Simulation summary

Crystal & Case & Functional & Remark & O K-edge absorption threshold (taken at a cross-section of 0.25 Mb) [eV] & Absorption-weighted mean photon energy ⟨E⟩ at the O K edge from 528 to 548 eV [eV] & Location of the 1st of 2 maxima in the O K-edge absorption cross-section [eV] & O K-edge XAS peak position (peak 2 of 2) [eV] \\
\hline
InGaZnO4 in the amorphous phase & O atom (neighbours Ga at 1.90 Å (which has 4 O), Ga at 2.00 Å (5 O), In at 2.11 Å (5 O), Zn at 2.25 Å (5 O)), quenched sample no. 3, free of defects, convolved with a 1 eV broadening function, energies calibrated on the observed peak of ZnO & r2SCAN with a full core hole & such values missed their lab check; a learned potential made the glass & 532.48 & 538.58 & 534.2 & 537.8 \\